DFT results

crystal & symmetry & system & theory & remark & result \\
\hline
NbWCo₄ & F4̄3m & -1.5% axial strain in the [001] direction & MACE-MPA-0 (machine-learned potential) & - & strain energy 1.931 meV/atom; σ_uniaxial (tensile > 0) -3.338 GPa \\
NbMoSe₂Te₂ & - & 2D form, biaxial in-plane strain ε = +3% & MACE-MPA-0 (machine-learned potential) & - & strain energy 14.30 meV/atom; average in-plane stress σ2D (+ tensile, − compressive) 1.976 N/m \\
Yb₂SO & P4/mmm & (001) biaxial strain, ε = -2% & PBEsol & 4f levels left out & strain energy 11.37 meV/atom; average in-plane stress (tensile positive) -5.368 GPa \\
Mg₂TiSiO₆ & R3 & -2% axial strain in the [11̄00] direction & PET-MAD-S 1.6 (machine-learned potential) & - & strain energy 3.851 meV/atom; σ_uniaxial (tensile > 0) -6.549 GPa \\
Ti₅CN₄ & R3̄m & (112̄0) biaxial strain, ε = -1% & GFN1-xTB (tight binding) & - & strain energy 2.295 meV/atom; average in-plane stress (tensile positive) -4.237 GPa \\
ordered W₀.₇₅Mo₀.₂₅O₃ & P4 & (001) biaxial strain, ε = +1% & PBEsol & - & strain energy 0.582 meV/atom; average in-plane stress (tensile positive) 1.207 GPa \\
ordered ZrS₁.₅Te₀.₅ & Pmn2₁ & (010) biaxial strain, ε = -1% & rev-vdW-DF2 & - & strain energy 2.313 meV/atom; average in-plane stress (tensile positive) -1.488 GPa \\
LiLa2TaO6 & P21/c & +2% biaxial strain in the (001) plane, other dimensions held & PET-MAD-S 1.6 (machine-learned potential) & - & strain energy 6.879 meV/atom; average in-plane stress (tensile positive) 4.078 GPa \\
Hf₄CN₃ & Cmmm & +1% biaxial (001) strain at constant perpendicular cell length & PET-MAD-S 1.6 (machine-learned potential) & - & strain energy 3.884 meV/atom; average in-plane stress (tensile positive) 5.122 GPa \\
ordered Zr₀.₅Ti₀.₅O₂ & Pmmm & +2% axial strain in the [001] direction & rigid-ion Morse (force field) & - & strain energy 5.860 meV/atom; σ_uniaxial (tensile > 0) 7.852 GPa \\
C₃Si₂ & R3m & (0001) biaxial strain, ε = +1.5% & PET-OMAD-S (machine-learned potential) & - & strain energy 7.536 meV/atom; average in-plane stress (tensile positive) 7.981 GPa \\
ordered Hg₀.₅Zn₀.₅Se & P3m1 & (101̄0) biaxial strain, ε = +1.6% & TPSS & - & strain energy 1.954 meV/atom; average in-plane stress (tensile positive) 1.227 GPa \\
strontiofluorite (SrF₂) & - & (001) biaxial strain, ε = -1.5% & LDA & - & strain energy 3.238 meV/atom; average in-plane stress (tensile positive) -2.315 GPa \\
Si₂N₂O & Cmc2₁ & +1% axial strain along [001] at fixed cross-section & PBE & - & strain energy 1.100 meV/atom; σ_uniaxial (tensile > 0) 3.150 GPa \\
PtCu₄ & Immm & (001) biaxial strain, ε = +2.4% & EAM (force field) & doubtful: it relaxed to a cell whose proportions differ from the given one's by over 8% & strain energy 9.631 meV/atom; average in-plane stress (tensile positive) 5.075 GPa \\
Fe2Pt3Ni3 & Pmm2 & +2.4% biaxial strain in the (001) plane, other dimensions held & PET-OMat-S (machine-learned potential) & - & strain energy 19.43 meV/atom; average in-plane stress (tensile positive) 9.596 GPa \\